We ran r²SCAN on TaAuPtNi in I-4m2, no. 119 (same cell size and shape as TaIrPtNi) and found that its calculated band gap is 0.00 eV.